Within r2SCAN + spin-orbit coupling, Cs2GaP3O10 [P2_1/c] is found to have a SOC-corrected r2SCAN band gap of 5.19 eV.